Calculated properties

Within PBEsol, the Au_Mn defect in hexagonal MnCoGe in No. 194 (substituted fraction x = 1/12) is found to have a density of states within about 0.4 eV of the Fermi level of 0.779 states/eV per atom, a spin polarisation near the Fermi level of -12.91 %, a net spin moment of the cell of 32.05 μB and a largest spin moment on one atom of 2.783 μB.
A neutral Lu vacancy in LuAlO3 in Imma (40-atom cell, from the pure elements) was studied in MACE-MPA-0 (machine-learned potential), where its formation energy equals 11.46 eV.
Within LDA, the (100) surface of Au8 In1 in No. 12 (12.9 Å thick layer) is found to have a work function of 4.98 eV.
Within HSE06, Au1 N1 V1 Zr2 in No. 123 is found to have a density of states within about 0.4 eV of the Fermi level of 0.460 states/eV per atom, a shear modulus (Hill average) of 93.06 GPa, a Young's modulus (Hill average) of 239.7 GPa, an elastic constant C11 of 340.6 GPa, an elastic constant C12 of 86.07 GPa and an elastic constant C13 of 109.7 GPa.